DFT results

hexagonal Bi2Ge2Te5 (P-3m1) by r²SCAN+rVV10 => interband ε2 (0.5 eV) 14, interband ε2 (0.75 eV) 14, interband ε2 (1 eV) 21, interband ε2 (1.25 eV) 30, interband ε2 (1.5 eV) 38, interband ε2 (2 eV) 55
TlPmGeCl6 (P-31c) by HSE06 hybrid DFT (remark: 4f levels left out) => computed band gap 4.44 eV
NbCrPd14 (P4/mmm) by r2SCAN meta-GGA => mean Bader charge (Nb) 1.58 e, mean Bader charge (Cr) 1.05 e, mean Bader charge (Pd) -0.19 e
Ti3ZnO (Cmcm) by r2SCAN meta-GGA => unscreened plasma energy of free electrons 3.36 eV, least unscreened plasma energy over polarisations 2.03 eV, lowest plasmon 15.51 eV, sunlight absorbed by an opaque piece 44 %, daylight through a 10 nm film 22 %, width of hyperbolic range 0.00 eV
L21 AgAuZn2 by r2SCAN meta-GGA => colour CIELAB (L*) 84, colour CIELAB (a*) 23, colour CIELAB (b*) 8, colour CIELAB (C*) 25
La8Co2Ni (Cm) by r2SCAN meta-GGA => states at the Fermi level per eV per atom of its element (La 5d) 0.95, states at the Fermi level per eV per atom of its element (La 4f) 0.093, states at the Fermi level per eV per atom of its element (Co 3d) 0.53, states at the Fermi level per eV per atom of its element (Ni 3d) 0.29
Ba2ZnGa5 (Cmcm) by r2SCAN meta-GGA => interband ε2 (3 eV) 18, interband ε2 (5 eV) 5.2
Co3Pt5 (P4/mmm) by r2SCAN meta-GGA => states at the Fermi level 0.68 per eV per atom
Pd5Al6 (Immm) by r2SCAN meta-GGA => electrons per atom (filled shells, Pd 4d) 9.3, band centre from the Fermi level (filled shells, Pd 4d) -4.24 eV, electrons per atom (filled shells, Al 3p) 2.1, band centre from the Fermi level (filled shells, Al 3p) -4.09 eV
V2MnB2 (P4/mbm) by r2SCAN meta-GGA => reflectance (450 nm) 56 %, reflectance (550 nm) 55 %, reflectance (633 nm) 55 %, reflectance (650 nm) 55 %
Ti4C3 (C2/m) by r2SCAN meta-GGA => elastic constant (C11) 376 GPa, elastic constant (C12) 91.7 GPa, elastic constant (C13) 123 GPa, elastic constant (C22) 424 GPa, elastic constant (C23) 121 GPa, elastic constant (C33) 354 GPa
ordered Ba0.75Sr0.25Ag (Pmm2) by r2SCAN meta-GGA => states at the Fermi level per eV per atom of its element (Ba 5d) 1.00, states at the Fermi level per eV per atom of its element (Sr 4d) 0.63, states at the Fermi level per eV per atom of its element (Ag 4d) 0.027
Ba3SrY8Cu4O20 (Pm) by r2SCAN meta-GGA => electron mass (along b) 4.5 m_e, electron mass (along c) 16 m_e
Ti3NiIr2GaAl2 (Amm2) by r2SCAN meta-GGA => elastic constant (C44) 91.4 GPa, elastic constant (C55) 108 GPa, elastic constant (C66) 108 GPa
L10 NiZn by r2SCAN meta-GGA => colour CIELAB (L*) 80, colour CIELAB (a*) 0.00, colour CIELAB (b*) 13, colour CIELAB (C*) 13
Tl6SI2Cl2 (C2/m) by r²SCAN+rVV10 => electrons per atom (filled shells, Tl 6s) 1.8, band centre from the valence band top (filled shells, Tl 6s) -4.44 eV, electrons per atom (filled shells, Tl 6p) 1.0, electrons per atom (filled shells, S 3p) 4.6, band centre from the valence band top (filled shells, S 3p) -1.71 eV, electrons per atom (filled shells, I 5p) 5.2